{"formula": "delta-Al₃Ni₂", "case": "ε = -3% along [112̄0], all other strain components zero", "xc": "MACE-MPA-0 (machine-learned potential)", "lowest Γ-point phonon frequency excluding acoustic modes (imaginary reported as negative) [cm^-1]": 188.8}
{"formula": "RbY₂InS₄", "sg": "P6̄m2", "xc": "GGA-PBEsol", "lowest Γ-point phonon frequency excluding acoustic modes (imaginary reported as negative) [cm^-1]": 43.49, "average high-frequency dielectric constant": 6.568, "static refractive index n(0) averaged over directions": 2.563, "birefringence Δn (ne − no)": -0.162}
{"formula": "GaAl₃As₂PSb", "sg": "Cm", "xc": "r²SCAN", "lowest Γ-point phonon frequency excluding acoustic modes (imaginary reported as negative) [cm^-1]": 85.47}
{"formula": "ZrSbSe", "sg": "Immm", "xc": "GGA-PBEsol", "lowest Γ-point phonon frequency excluding acoustic modes (imaginary reported as negative) [cm^-1]": 81.64}
{"formula": "CClN", "sg": "Pmmn", "case": "at 3 GPa", "xc": "LDA", "lowest Γ-point phonon frequency excluding acoustic modes (imaginary reported as negative) [cm^-1]": 107.0}
{"formula": "Ti₃WPd₂", "sg": "Cmmm", "xc": "PET-MAD-S 1.6 (machine-learned potential)", "lowest Γ-point phonon frequency excluding acoustic modes (imaginary reported as negative) [cm^-1]": 101.7}
{"formula": "FeRhCoSi", "sg": "F-43m", "case": "+2% uniaxial strain along [001]", "xc": "HSE", "lowest Γ-point phonon frequency excluding acoustic modes (imaginary reported as negative) [cm^-1]": 204.9}
{"formula": "VSe", "sg": "P63/mmc", "case": "-2.4% biaxial strain in the (0001) plane, other dimensions held", "xc": "MACE-MPA-0 (machine-learned potential)", "remark": "not the ground state", "lowest Γ-point phonon frequency excluding acoustic modes (imaginary reported as negative) [cm^-1]": 169.6}
{"formula": "alpha-cristobalite silica", "sg": "P4₁2₁2", "case": "ε_biax = +1% in the (001) plane", "xc": "r²SCAN", "lowest Γ-point phonon frequency excluding acoustic modes (imaginary reported as negative) [cm^-1]": 52.76}
{"formula": "ZrIn₃", "sg": "I4/mmm", "case": "ε_biax = -1.2% in the (001) plane", "xc": "HSE", "lowest Γ-point phonon frequency excluding acoustic modes (imaginary reported as negative) [cm^-1]": 79.72}
{"formula": "AgFe₂IO₆", "sg": "R3", "xc": "r²SCAN", "lowest Γ-point phonon frequency excluding acoustic modes (imaginary reported as negative) [cm^-1]": 84.46}
{"formula": "Ti₂Sn₃S₇Se₃", "sg": "P3m1", "case": "ε_[112̄0] = +0.75%, uniaxial", "xc": "r2SCAN+D3(BJ)", "remark": "doubtful", "lowest Γ-point phonon frequency excluding acoustic modes (imaginary reported as negative) [cm^-1]": 14.94}
{"formula": "NiAg₂In", "sg": "I4/mmm", "xc": "MACE-MPA-0 (machine-learned potential)", "lowest Γ-point phonon frequency excluding acoustic modes (imaginary reported as negative) [cm^-1]": 81.81}
{"formula": "L12-ordered Fe₃Pt", "case": "ε_biax = -1.2% in the (110) plane", "xc": "GGA-PBEsol", "lowest Γ-point phonon frequency excluding acoustic modes (imaginary reported as negative) [cm^-1]": 146.0}
{"formula": "Zr₄PdZn", "sg": "P4/mmm", "xc": "GGA-PBEsol", "lowest Γ-point phonon frequency excluding acoustic modes (imaginary reported as negative) [cm^-1]": 87.26, "ab-plane electron-phonon resistivity at 300 K [micro-ohm cm]": 30.89, "phonon contribution to the c-axis resistivity at 300 K [micro-ohm cm]": 57.17, "total EPC strength λ": 0.490, "electron mean free path at 300 K [nm]": 4.279}
{"formula": "Ge3P2As", "sg": "C2/m", "xc": "PET-OMAD-S (machine-learned potential)", "lowest Γ-point phonon frequency excluding acoustic modes (imaginary reported as negative) [cm^-1]": 56.94}
{"formula": "Y₂ZnIn", "sg": "Fm3̄m", "case": "(110)-plane biaxial strain: +1.5%, cell clamped out of plane", "xc": "HSE", "lowest Γ-point phonon frequency excluding acoustic modes (imaginary reported as negative) [cm^-1]": 104.7}
{"formula": "B4P3N", "sg": "Imm2", "case": "+2% biaxial strain in the (010) plane", "xc": "rVV10", "lowest Γ-point phonon frequency excluding acoustic modes (imaginary reported as negative) [cm^-1]": 81.61}
{"formula": "Ta2TiVN4", "sg": "P4mm", "xc": "MACE-MPA-0 (machine-learned potential)", "lowest Γ-point phonon frequency excluding acoustic modes (imaginary reported as negative) [cm^-1]": 70.50}
{"formula": "Ba₂CoSi", "sg": "R3m", "xc": "GGA-PBEsol", "lowest Γ-point phonon frequency excluding acoustic modes (imaginary reported as negative) [cm^-1]": 52.20}
{"formula": "HfAl₂", "sg": "P6/mmm", "xc": "PET-OMat-S (machine-learned potential)", "lowest Γ-point phonon frequency excluding acoustic modes (imaginary reported as negative) [cm^-1]": 145.4}
{"formula": "Zn₃In₂O₆", "sg": "R3m", "case": "(0001)-plane biaxial strain: +3%, cell clamped out of plane", "xc": "PET-OMAD-S (machine-learned potential)", "lowest Γ-point phonon frequency excluding acoustic modes (imaginary reported as negative) [cm^-1]": 54.76}
{"formula": "Hf3Zr2S6Se4", "sg": "P3m1", "xc": "PET-OMat-S+D3(BJ) (machine-learned potential)", "lowest Γ-point phonon frequency excluding acoustic modes (imaginary reported as negative) [cm^-1]": 15.84}
{"formula": "MnFe₂ZnN", "sg": "P4/mmm", "case": "ε_biax = +2% in the (110) plane", "xc": "PET-OMat-S (machine-learned potential)", "lowest Γ-point phonon frequency excluding acoustic modes (imaginary reported as negative) [cm^-1]": 161.1}
{"formula": "MgRuAgSi", "sg": "F4̄3m", "xc": "SevenNet-0 (machine-learned potential)", "lowest Γ-point phonon frequency excluding acoustic modes (imaginary reported as negative) [cm^-1]": 65.77}
{"formula": "WRhNi4", "sg": "F-43m", "xc": "HSE", "lowest Γ-point phonon frequency excluding acoustic modes (imaginary reported as negative) [cm^-1]": 106.7}
{"formula": "MgPt2Al", "sg": "P4/mmm", "xc": "LDA", "lowest Γ-point phonon frequency excluding acoustic modes (imaginary reported as negative) [cm^-1]": 87.83}
{"formula": "RhIn₂", "sg": "Fm3̄m", "xc": "HISS", "lowest Γ-point phonon frequency excluding acoustic modes (imaginary reported as negative) [cm^-1]": 146.2}
{"formula": "LaPtSi", "sg": "I4₁md", "xc": "PET-OMat-S (machine-learned potential)", "lowest Γ-point phonon frequency excluding acoustic modes (imaginary reported as negative) [cm^-1]": 65.05}
{"formula": "Cd3Zn2Se2Te3", "sg": "R3m", "case": "+1.5% biaxial strain in the (0001) plane", "xc": "GGA-PBEsol", "lowest Γ-point phonon frequency excluding acoustic modes (imaginary reported as negative) [cm^-1]": 23.95}
{"formula": "Mg2HgZn2Te5", "sg": "R3m", "case": "+2.25% shear strain between [0001] and [11-20]", "xc": "PET-OMAD-S (machine-learned potential)", "lowest Γ-point phonon frequency excluding acoustic modes (imaginary reported as negative) [cm^-1]": 14.69}
{"formula": "Ca₃Hf₃Sb₂P₄", "sg": "P1̄", "xc": "GGA-PBEsol", "lowest Γ-point phonon frequency excluding acoustic modes (imaginary reported as negative) [cm^-1]": 75.32}